loss of one H atom from adsorbed COH to the Ni(111) surface, leaving CO* and H* by rev-vdW-DF2 (remark: this method missed its lab check) -> activation energy from the adsorbed reactant 0.97 eV